{"compound": "In₂AlP₂As", "space_group": "P3m1", "method": "r²SCAN", "ΔEf [eV per atom]": -0.5}